First-principles data

## 4H-silicon carbide, In-on-Si substitution (In_Si), at the h site of Si, total magnetic moment 1 μ_B for q = 0 and 0 μ_B for q = -1
DFT-r2SCAN results
remark: such energies were too low in their lab check
vertical optical emission energy, conduction band to defect, charge 0 before capture: 2.23 eV
vertical absorption energy for exciting an electron from the defect at charge -1 to the conduction band: 2.51 eV
vertical emission energy for radiative capture of a hole by the defect in charge state -1: 0.10 eV
optical ionization energy (vertical) for hole detrapping from charge 0: 0.37 eV

## Te⁺ + I⁻ ion-pair channel in gas-phase electron–TeI collisions
ωB97M-V//ωB97X-D3(BJ) results
remark: not checked against measurements
thermodynamic energy threshold E_thr at 0 K: 7.76 eV